Computed values

r2SCAN meta-GGA predicts that Ag4 Al2 Hf1 Ti1 in P-6m2 has a volume per atom of 17.7 Å³ per atom.

rVV10 predicts that Mo3 S1 Se4 Te1 in Cm has a hole effective mass (harmonic mean over directions) of 1.020 m₀, a Hill-averaged shear modulus G_H of 29.26 GPa, a VRH-averaged elastic modulus E of 72.78 GPa and a Poisson's ratio (Hill) of 0.243.

AM05 predicts that Cu1 Pt1 Rh2 in I4/mmm has a volume per atom of 13.3 Å³ per atom.

rVV10 gives F6 O2 P1 Sb1 in P-1 (remark: without LO-TO splitting) a highest Γ-point phonon frequency of 1136 1/cm.

optB86b-vdW gives tungsten mononitride in Pnma an electronic density of states near the Fermi level (within about 0.2 eV) of 0.418 states/eV per atom and an energy difference ΔE with respect to the Cm phase of 139.8 meV per atom.

DFT (PBEsol) gives C1 Ga2 O1 in R-3m a ΔE_f of -0.39 eV/atom.

HSE06 hybrid DFT predicts that bismuth scandate in R3c has a calculated energy band gap of 4.42 eV.

MS-PBEl gives Be1 Cu2 Ge1 Se4 in I-42m (remark: doubtful: it includes the strain energy of another functional's geometry) a ΔE_f of -0.32 eV/atom.